{"formula": "KBa2PuO6", "sg": "P21/c", "xc": "DFT (r2SCAN)", "saturation magnetisation μ_0M_s [T]": 0.066}
{"formula": "AgCd₅Cl₁₂", "sg": "C2/m", "xc": "r2SCAN+rVV10", "principal EFG component Vzz at the Ag site [×10²¹ V/m²]": -12.6, "quadrupole asymmetry parameter for silver": 0.14}
{"formula": "Ag₃TiSe₄", "sg": "P4̄3m", "xc": "r2SCAN+rVV10", "average atomic basin volume of silver from Bader analysis [Å³]": 23.7, "average atomic basin volume of titanium from Bader analysis [Å³]": 10.6, "average atomic basin volume of selenium from Bader analysis [Å³]": 36.0}
{"formula": "Sr₂(AsO₄)Br", "sg": "Pbcm", "xc": "DFT (r2SCAN)", "calculated min. direct gap [eV]": 4.46}
{"formula": "Hf4CoPt", "sg": "I422", "xc": "DFT (r2SCAN)", "density of states at the Fermi level with spin-orbit coupling [per eV per atom]": 0.77, "atomisation energy per atom including spin-orbit effects [eV/atom]": 6.15}
{"formula": "Ni₂IrZn₆", "sg": "P3̄m1", "xc": "DFT (r2SCAN)", "absorption cross section per unit volume of a small sphere in water from 400 to 700 nm [μm²/μm³]": 19, "absorption cross section per unit volume of a small sphere in water from 700 to 1350 nm [μm²/μm³]": 5.1}
{"formula": "Zr₂Fe₁₂As₇", "sg": "Pm", "xc": "DFT (r2SCAN)", "average Zr Bader charge [e]": 1.59, "average Fe Bader charge [e]": 0.38, "average As Bader charge [e]": -1.11}
{"formula": "ordered In₀.₅Al₀.₅PSe₄", "sg": "P222", "xc": "hybrid DFT (HSE06)", "calculated Eg [eV]": 2.66}